tetragonal N4Ti4Zr in I4/m (using the Hf4ZrN4 cell parameters) was studied in TM, where its density of states within about 0.2 eV of the Fermi level equals 0.562 states/eV per atom. ZrPt2Ga in P63/mmc was studied in PBEsol, where its density of states within about 0.2 eV of the Fermi level equals 0.486 states/eV per atom, its shear modulus (Hill average) equals 69.32 GPa, its Young's modulus (Hill average) equals 186.1 GPa, its elastic constant C11 equals 299.8 GPa, its elastic constant C12 equals 170.2 GPa and its elastic constant C13 equals 123.2 GPa. Within LDA, tetragonal GaMnV in I4mm is found to have a density of states within about 0.2 eV of the Fermi level of 1.072 states/eV per atom and a mean Fermi velocity of 2.037 10⁵ m/s. tetragonal Ag2CaMg2 in I4/mmm (ε_biax = -1% in the (100) plane) was studied in HSE06, where its density of states within about 0.2 eV of the Fermi level equals 0.402 states/eV per atom.